[AsO(OH)3](aq) (tetrahedral shape, 2S + 1 = 1) was studied in B3LYP-D4/C-PCM with no outer waters, where its highest harmonic wavenumber equals 3721 cm-1.
Within B3LYP-D4/C-PCM with no outer waters, [WO(OH)2(H2O)3]²⁺(aq) (distorted octahedral structure, 2S + 1 = 1) is found to have a highest harmonic wavenumber of 3793 cm-1.
[GeF4]2- (solvent: water) (seesaw geometry, singlet state) was studied in B3LYP-D4/C-PCM with no outer waters, where its highest harmonic wavenumber equals 457 cm-1.
Within B3LYP-D4/C-PCM with no outer waters, Ge(C2H3O2)(OH)4⁻ (aq) (trigonal bipyramidal, singlet, ligand bound by 1 carboxyl O; ligand, in any protonation state: acetate) is found to have a highest harmonic wavenumber of 3809 cm-1.
Within B3LYP-D4/C-PCM with no outer waters, [Zn(SO4)2(H2O)4]2- (solvent: water) (octahedral, singlet, ligand bound by 2 sulfuryl O; ligand, in any protonation state: sulfate) is found to have a highest harmonic wavenumber of 3804 cm-1.
aqueous [Y(OH)3(H2O)4] (capped octahedral, singlet) was studied in B3LYP-D4/C-PCM with no outer waters, where its highest harmonic wavenumber equals 3839 cm-1.
Within B3LYP-D4/C-PCM with no outer waters, [CoCl5(H2O)]2- (solvent: water) (geometry: octahedral, multiplicity: 1) (remark: a closed shell was kept, though an open one is lower; a species may have a lower form) is found to have a highest harmonic wavenumber of 3725 cm-1.
Within B3LYP-D4/C-PCM with no outer waters, the aqueous species Ag(NH3)2⁺ (linear complex, total spin 0) is found to have a highest harmonic wavenumber of 3564 cm-1.
H2NSO3⁻ in aqueous solution (singlet; ligand, in any protonation state: sulfamate) was studied in B3LYP-D4/C-PCM with no outer waters, where its highest harmonic wavenumber equals 3570 cm-1.
Within B3LYP-D4/C-PCM with no outer waters, [Ru(C2H3N3)(H2O)5]³⁺(aq) (octahedral, doublet, ligand bound by 1 ring N, protonated at ring N; ligand, in any protonation state: 1,2,4-triazole) is found to have a highest harmonic wavenumber of 3786 cm-1.
Within B3LYP-D4/C-PCM with no outer waters, aqueous [V(H2O)6]²⁺ (octahedral, quartet) is found to have a highest harmonic wavenumber of 3827 cm-1.
Within B3LYP-D4/C-PCM with no outer waters, Fe(C2H5O7P2)(OH)(H2O)3⁻ (aq) (octahedral, sextet, ligand bound by 2 phosphoryl O, protonated at alcohol O and phosphoryl O; ligand, in any protonation state: 1-hydroxyethane-1,1-diphosphonate) is found to have a highest harmonic wavenumber of 3820 cm-1.
Within B3LYP-D4/C-PCM with no outer waters, [Cu(C6H4O2)2]2- (solvent: water) (square planar, doublet, ligand bound by 4 phenolic O; ligand, in any protonation state: catecholate) is found to have a highest harmonic wavenumber of 3182 cm-1.
Within B3LYP-D4/C-PCM with no outer waters, [Fe(C6H5N3)(H2O)5]³⁺(aq) (octahedral, sextet, ligand bound by 1 ring N, protonated at ring N; ligand, in any protonation state: benzotriazole) is found to have a highest harmonic wavenumber of 3799 cm-1.
NbO(HPO4)(OH)2(H2O)⁻ (aq) (distorted octahedral, singlet, ligand bound by 2 phosphoryl O, protonated at phosphoryl O; ligand, in any protonation state: phosphate) was studied in B3LYP-D4/C-PCM with no outer waters, where its highest harmonic wavenumber equals 3816 cm-1.
WO(O2)2(OH)(H2O)⁻ (aq) (distorted pentagonal bipyramidal, singlet, ligand bound by 4 O; ligand, in any protonation state: peroxide) was studied in B3LYP-D4/C-PCM with no outer waters, where its highest harmonic wavenumber equals 3832 cm-1.
Within B3LYP-D4/C-PCM with no outer waters, H2CO3(aq) (singlet, protonated at O ×2; ligand, in any protonation state: carbonate) is found to have a highest harmonic wavenumber of 3724 cm-1.
Within B3LYP-D4/C-PCM with no outer waters, [Pd(OH)2(H2O)4]²⁺(aq) (geometry: octahedral, multiplicity: 1) is found to have a highest harmonic wavenumber of 3760 cm-1.
Within B3LYP-D4/C-PCM with no outer waters, [SnCl2(OH)4]2- (solvent: water) (geometry: octahedral, multiplicity: 1) is found to have a highest harmonic wavenumber of 3803 cm-1.
the aqueous species SrCl(H2O)7⁺ (geometry: square antiprism, spin state: singlet) was studied in B3LYP-D4/C-PCM with no outer waters, where its highest harmonic wavenumber equals 3849 cm-1.
Within B3LYP-D4/C-PCM with no outer waters, [Fe(C6H5O2)(H2O)4]²⁺(aq) (octahedral, sextet, ligand bound by 1 phenolic O and 1 phenolic OH, protonated at coordinated phenolic O; ligand, in any protonation state: catecholate) (remark: a ligand is largely a radical, so the oxidation state is only formal) is found to have a highest harmonic wavenumber of 3825 cm-1.
the aqueous species In(NO3)2(H2O)4⁺ (octahedral, singlet, ligand bound by 2 O; ligand, in any protonation state: nitrate) was studied in B3LYP-D4/C-PCM with no outer waters, where its highest harmonic wavenumber equals 3782 cm-1.
MnCl3(H2O)2⁻ (aq) (trigonal bipyramidal, sextet) was studied in B3LYP-D4/C-PCM with no outer waters, where its highest harmonic wavenumber equals 3819 cm-1.
Within B3LYP-D4/C-PCM with no outer waters, [SbF2(OH)(H2O)2](aq) (distorted square pyramidal, S = 0) is found to have a highest harmonic wavenumber of 3833 cm-1.